Formula & Case & Functional & Remark & Result \\
\hline
clean TiN(100) surface & reaction C5H7N2* + H2 → IMe + H* at a full inhibitor layer of 1,3-dimethylimidazol-2-ylidene (bound by IMe → C5H7N2* + ½ H2; 3.4 per nm²), 1.78 nm² cell & r²SCAN+rVV10 & - & dTS(H–C) of the bond formed in the reaction 1.53 angstrom; interatomic H–H distance at the TS for a bond that breaks 0.92 angstrom; C-Ti interatomic distance at the TS geometry (shorter of two bonds broken in the reaction) 2.30 angstrom; carbon–titanium distance in the transition state for the longer of the two such bonds broken in the reaction 2.40 angstrom; lower limit of the transition-state imaginary frequency 802 cm^-1; ZPE correction to the transition-state energy, relative to the separated reactants 0.12 eV \\
amorphous HfO2 with 6.7 OH per nm² & reaction HfCl4 → HfCl3* + Cl* at a full inhibitor layer of 1,2,4-triazole (bound by triazole + OH* → C2H2N3* + H2O; 4.2 per nm²), less one molecule per cell,, 1.19 nm² cell, gas at 10 Pa & transition-state theory on rev-vdW-DF2//r²SCAN+rVV10 & not checked against measurements; an unconfirmed saddle; one patch of a glass that a learned potential made; with estimated vibrations & Arrhenius Ea of the reaction from the adsorbed state at 250 °C 1.15 eV; decadic logarithm of the rate coefficient in s⁻¹ for reaction out of the adsorbed state at 250 °C 1.7; decadic logarithm of the reverse reaction rate constant, k in s⁻¹, at 250 °C 2.8; log10(r_fwd / s⁻¹) per site at 250 °C, reverse reaction neglected 0.0 \\
clean W(110) surface & tricarbonyl(trimethylenemethane)ruthenium adsorbed on a full inhibitor layer of aniline (bound by aniline → C6H6N* + ½ H2; 2.7 per nm²), 1.48 nm² cell & transition-state theory on r²SCAN+rVV10 & not checked against measurements; with estimated vibrations & Arrhenius activation energy Ea,des for desorption of the intact molecule, T = 250 °C 0.61 eV; log10 of the attempt frequency for molecular desorption in s⁻¹ at 250 °C 17.6; common logarithm of k_des in s⁻¹ for the molecularly adsorbed species leaving intact at 150 °C 10.3; common logarithm of k_des in s⁻¹ for the molecularly adsorbed species leaving intact at 250 °C 11.7; common logarithm of k_des in s⁻¹ for the molecularly adsorbed species leaving intact at 350 °C 12.6 \\
OH-terminated amorphous SiO2 (4.1 OH nm⁻²) & reaction [C8H17O3P]H* + Hf(NMe2)4 → [C8H17O3P]Hf(NMe2)3* + HNMe2 (Hf(NMe2)4 = tetrakis(dimethylamido)hafnium) at a full inhibitor layer of octylphosphonic acid (bound by OctPO3H2 + OH* → PC8H18O3* + H2O; 4.1 per nm²), less one molecule per cell,, 1.45 nm² cell, gas at 10 Pa & transition-state theory on r²SCAN+rVV10 & not checked against measurements; one patch of a glass that a learned potential made; the reference layer relaxed to a lower form; the separated products may be too high; the slab has a lower form; with estimated vibrations & kB T² d ln k_des/dT for the gaseous product at 250 °C 0.57 eV; log10 of the prefactor of desorption of the gaseous product in s⁻¹ at 250 °C 14.4; decadic logarithm of the rate constant for release of the gaseous product from the surface in s⁻¹ at 250 °C 8.9 \\
clean Cu(111) surface & reaction [C6H5FN]* + HfCl4 → Cl* + [C6H5FN]HfCl3 at a full inhibitor layer of FC6H4NH2 (bound by FC6H4NH2 → C6H5NF* + ½ H2; 5.4 per nm²), less one molecule per cell,, 1.48 nm² cell, gas at 10 Pa & transition-state theory on optB88-vdW//r²SCAN+rVV10 & not checked against measurements; a lower path may exist; from a constrained structure, not a true saddle; the separated products may be too high; the top may be a constrained point on the way into the layer; with estimated vibrations & log₁₀ of the net reaction rate per surface site (s⁻¹) at 150 °C, side reactions ignored -12.2; log₁₀ of the net reaction rate per surface site (s⁻¹) at 250 °C, side reactions ignored -9.8; log₁₀ of the net reaction rate per surface site (s⁻¹) at 350 °C, side reactions ignored -8.1 \\
clean Ru(0001) surface & HfCl4 adsorbed on a full inhibitor layer of imidazole (bound by imidazole → C3H3N2* + ½ H2; 4.4 per nm²), less one molecule per cell,, 1.57 nm² cell & transition-state theory on rev-vdW-DF2//r²SCAN+rVV10 & not checked against measurements; with estimated vibrations & Arrhenius activation energy Ea,des for desorption of the intact molecule, T = 250 °C 2.27 eV; common logarithm of k_des in s⁻¹ for the molecularly adsorbed species leaving intact at 150 °C -9.4; common logarithm of k_des in s⁻¹ for the molecularly adsorbed species leaving intact at 250 °C -4.2; common logarithm of k_des in s⁻¹ for the molecularly adsorbed species leaving intact at 350 °C -0.7 \\